SiH3CH3* → SiH2CH3* + H* step on Si-terminated t-MoSi2(112) at a C6H6 precoverage of 1.8 nm⁻², supercell area of 1.65 nm² by harmonic transition-state theory on optB88-vdW//rev-vdW-DF2 (remark: the same calculation in rev-vdW-DF2 missed its lab check on clean surfaces' barriers; any barrier to entering the layer is left out) → decadic logarithm of the reactive sticking coefficient at 300 °C in the absence of blocking by the layer -4.0
reaction Al(CH3)2Cl* → Al(CH3)2* + Cl* on Al-terminated RuAl(100) precovered with 2.5 Me-amd per nm², 1.61 nm² cell, Me-amd: N,N'-dimethylacetamidinate by harmonic transition-state theory on r2SCAN+rVV10//rev-vdW-DF2 (remark: the same calculation in rev-vdW-DF2 missed its lab check on clean surfaces' barriers; the saddle has no imaginary mode on a rigid slab; the layer rearranges into a higher form than its reference, and a lower one may exist; any barrier to entering the layer is left out; may be too fast, as any rise to the separated fragments isn't counted) → decadic logarithm of the reactive sticking coefficient at 300 °C in the absence of blocking by the layer 0.0
the reaction CH3CH(CH3)OH* → CH3C(CH3)OH* + H* on Mo(110) precovered with 3.6 PF3 per nm², 1.12 nm² cell by harmonic transition-state theory on rev-vdW-DF2 (remark: this method missed its lab check on clean surfaces' barriers; any barrier to entering the layer is left out; may be too fast, as any rise to the separated fragments isn't counted) → decadic logarithm of the reactive sticking coefficient at 300 °C in the absence of blocking by the layer -0.8
reaction Ni(CH2CHCH2)(Cp)* → Ni(Cp)* + CH2CHCH2* on Ni/Si-terminated NiSi(111) precovered with 7.8 Ni per nm², supercell area of 1.16 nm² by harmonic transition-state theory on RPBE//rev-vdW-DF2 (remark: the barrier may be far too high, as the top wasn't joined to the reactant; a lower path, on which other bonds change too, may exist; no saddle, as the path falls straight to the products; may be too fast, as any rise to the separated fragments isn't counted) → common logarithm of the reaction probability per molecule striking the surface from the gas at 300 °C 0.0
reaction Ir(EtCp)(chd)* → Ir(cyclo[CH2CHCHCHCHCH])(EtCp)* + H* on Ir(211) precovered with 7.7 CO per nm², 1.82 nm² cell, chd: 1,3-cyclohexadiene by harmonic transition-state theory on optB88-vdW//rev-vdW-DF2 (remark: the same calculation in rev-vdW-DF2 missed its lab check on clean surfaces' barriers; may be too fast, as any rise to the separated fragments isn't counted) → decadic logarithm of the reactive sticking coefficient at 300 °C in the absence of blocking by the layer 0.0
the reaction TiBr4* → TiBr3* + Br* on Al-terminated γ-TiAl(110) precovered with 3.7 CH3CH(CH2)CH3 per nm², 1.37 nm² cell by harmonic transition-state theory on optB88-vdW//rev-vdW-DF2 (remark: the same calculation in rev-vdW-DF2 missed its lab check on clean surfaces' barriers; the surface itself rearranges; the layer rearranges into a higher form than its reference, and a lower one may exist; may include a further rebuilding of the surface; getting through the layer probably has a higher barrier; no saddle, as the path falls straight to the products; may be too fast, as any rise to the separated fragments isn't counted) → decadic logarithm of the reactive sticking coefficient at 300 °C in the absence of blocking by the layer -0.8
the reaction RuO4* → RuO3* + O* on Ru(0001) precovered with 5.9 CH3 per nm², 1.02 nm² cell by harmonic transition-state theory on rev-vdW-DF2 (remark: this method missed its lab check on clean surfaces' barriers; any barrier to entering the layer is left out; may be too fast, as any rise to the separated fragments isn't counted) → decadic logarithm of the reactive sticking coefficient at 300 °C in the absence of blocking by the layer 0.0
reaction Ni(Me-amd)2* → Ni(CH3NC(CH3)NCH2)(Me-amd)* + H* on Al/Ni-terminated NiAl(110) precovered with 5.5 C2H5 per nm², 1.64 nm² cell, Me-amd: N,N'-dimethylacetamidinate by harmonic transition-state theory on optB88-vdW//rev-vdW-DF2 (remark: the same calculation in rev-vdW-DF2 missed its lab check on clean surfaces' barriers; the barrier may be far too high, as the path may not begin at the reactant's lowest pose; counts from the reactant's rearranged layer; the top may be too high, as its layer is in a higher form than the reactant's; the search may have missed a lower arrangement of the layer; getting through the layer probably has a higher barrier; may be too fast, as any rise to the separated fragments isn't counted) → decadic logarithm of the reactive sticking coefficient at 300 °C in the absence of blocking by the layer -17.5